formula & symmetry & system & experiment & theory & remark & result \\
\hline
defective WZ Al0.83Sc0.17N ([V_cation] = 4.17% of cation sites, [V_N] = 4.17% of N sites, mutually compensating) & - & stress-free, one quasi-random Al38Sc8N46 cell, uniform polarization reversal through the layered hexagonal structure & - & HSE06 on r2SCAN+rVV10 geometries & - & computed band gap (at the transition state) 2.13 eV \\
perovskite SrTiO3/CaTiO3 (111) superlattice & - & 1 and 1 cation planes in turn, stress-free, space group Pmn21 & - & r2SCAN+rVV10 & not checked against measurements & computed band gap 2.65 eV \\
beryllium-doped TiO2 anatase (1 Be in place of titanium and 1 vacant oxygen site in 16 formula units) & - & lowest arrangement found, stress-free, space group P1 & - & DD-PBE0 on r2SCAN+rVV10 geometries & not checked against measurements & computed band gap 3.78 eV \\
calcium- and zirconium-codoped wurtzite GaN, with 25% and 25% of cation sites occupied, respectively & - & stress-free, one quasi-random Ga24Ca12Zr12N48 cell, lowest unconstrained path found for polarization reversal in 48 formula units & - & HSE06 on r2SCAN+rVV10 geometries & - & computed band gap (at the transition state) 2.38 eV \\
layered hexagonal (held flat) Al0.67Sc0.33N with B on 4.17% of the cation sites & - & stress-free, one quasi-random Al30Sc16B2N48 cell & - & HSE06 on r2SCAN+rVV10 geometries & this method missed its lab check & computed band gap (counting any defect levels) 2.84 eV \\
perovskite cell of 8 CaTiO3 units with co-substitution of 3 Ca by Y and 3 Ti by Al & - & one quasi-random cell, stress-free, space group P1 & - & HSE06 on r2SCAN+rVV10 geometries & not checked against measurements & computed band gap 3.97 eV \\
anatase-structured TiO2 & - & (101) film at +2% biaxial strain, space group C2/m & - & DFT (PBEsol) & not checked against measurements & computed band gap 2.17 eV \\
layered hexagonal GaN alloyed with In (8.33% of the cation sublattice), flat layers imposed & - & stress-free, one quasi-random Ga44In4N48 cell & - & DFT (PBEsol) & the same calculation in HSE06 missed its lab check & computed band gap (counting any defect levels) 1.22 eV \\
B-doped rutile TiO2 with 2 B replacing Ti and 1 O vacancy per 16 formula units & - & lowest arrangement found, stress-free, space group P1 & - & r2SCAN+rVV10 & not checked against measurements & computed band gap 2.50 eV \\
Cl5Nb & No. 12 & - & band gap 2.7 eV & RPBE//rev-vdW-DF2 & has imaginary modes; on a k-mesh that can miss the band edges & computed band gap 2.21 eV \\
monoclinic (P21/c) Hf0.5Zr0.5O2 with Y on 6.25% and Sc on 6.25% of cation sites and compensating vacancies on 3.12% of O sites & - & stress-free, one quasi-random Hf14Zr14Y2Sc2O62 cell & - & HSE06 on r2SCAN+rVV10 geometries & not checked against measurements & computed band gap (counting any defect levels) 5.21 eV \\
antipolar orthorhombic (Pbca) ZrO2 with Gd on 3.12% of the cation sites, Sc on 3.12% of the cation sites and compensating vacancies on 1.56% of the O sites & - & stress-free, one quasi-random Zr30GdScO63 cell & - & HSE06 on r2SCAN+rVV10 geometries & not checked against measurements; 4f levels left out & computed band gap (counting any defect levels) 4.89 eV \\
parallel bilayer of Bi2Se3 on InSe in AbbA CaBcA stacking & - & sites lettered from the bottom, anions in capitals, strained to a common lattice & - & r2SCAN+rVV10 & not checked against measurements & computed band gap 1.04 eV \\
Sc-doped m-HfO2 (P21/c), 6.25 cat% Sc, with 1.56% compensating O vacancies & - & clamped to the polar phase's (111) plane at -1% biaxial strain, in its own lowest orientation, one quasi-random Hf30Sc2O63 cell & - & DFT (PBEsol) & not checked against measurements; the monoclinic phase is strongly distorted & computed band gap (counting any defect levels) 3.79 eV \\
perovskite phase of LaAlO3 & - & (001) film at +1% biaxial strain, space group Imma & - & HSE06 on r2SCAN+rVV10 geometries & not checked against measurements & computed band gap 5.02 eV \\
5-layer stack of BN in Ab Ba Cb Ba Ab stacking & - & sites lettered from the bottom, anions in capitals & - & HSE06 on r2SCAN+rVV10 geometries & not checked against measurements & computed band gap 5.54 eV \\
antipolar orthorhombic (Pbca) HfO2 with La on 3.12% of the cation sites, Gd on 3.12% of the cation sites and compensating vacancies on 1.56% of the O sites & - & stress-free, one quasi-random Hf30LaGdO63 cell & - & HSE06 on r2SCAN+rVV10 geometries & not checked against measurements; 4f levels left out & computed band gap (counting any defect levels) 5.24 eV \\
5L-WS2 in the AbA/CaC/AcA/CaC/AbA stacking configuration & - & sites lettered from the bottom, anions in capitals & - & HSE06 on r2SCAN+rVV10 geometries & not checked against measurements & computed band gap 1.70 eV \\
90° ferroelectric domain wall lying in the (101) plane of Pca2_1 HfO2 in the head-to-tail configuration & - & a twin that exchanges a and c, by the operation (c,-b,a) & - & r2SCAN+rVV10 & not checked against measurements & computed band gap (of a single domain, on the supercell's k-mesh) 4.94 eV; computed band gap (with the walls, on the supercell's k-mesh) 4.51 eV; valence band edge relative to a single domain's 0.34 eV; conduction band edge relative to a single domain's -0.09 eV; size of the potential step across the wall 0.17 eV \\
polar orthorhombic HfO2 (space group Pca2_1) with 3.12% of the cations replaced by In and 3.12% by Ta & - & stress-free, one quasi-random Hf30InTaO64 cell & - & r2SCAN+rVV10 & not checked against measurements & computed band gap (counting any defect levels) 4.22 eV \\
antipolar orthorhombic (Pbca) ZrO2 with Si on 12.5% of the cation sites, with the dopants filling adjacent cation planes in turn, normal to the polar phase's a axis & - & stress-free, Zr28Si4O64 cell & - & HSE06 on r2SCAN+rVV10 geometries & not checked against measurements & computed band gap (counting any defect levels) 4.94 eV \\
polar orthorhombic HfO2 (space group Pca2_1) with 12.5% of the cations replaced by Gd and 12.5% by Ta & - & stress-free, one quasi-random Hf24Gd4Ta4O64 cell & - & r2SCAN+rVV10 & not checked against measurements; 4f levels left out & computed band gap (counting any defect levels) 4.09 eV \\
polar orthorhombic (Pca21) HfO2 with Gd on 6.25% of the cation sites and compensating vacancies on 1.56% of the O sites & - & stress-free, one quasi-random Hf30Gd2O63 cell, uniform polarization reversal with the polar and spacer layers swapping roles & - & HSE06 on r2SCAN+rVV10 geometries & another path to the same state is lower; 4f levels left out & computed band gap (at the transition state) 5.09 eV \\
orthorhombic antipolar HfO2 (space group No. 61, Pbca) containing boron on 6.25% of its cation sites and charge-balancing oxygen vacancies on 1.56% of its O sites & - & stress-free, one quasi-random Hf30B2O63 cell & - & r2SCAN meta-GGA & not checked against measurements & computed band gap (counting any defect levels) 4.39 eV \\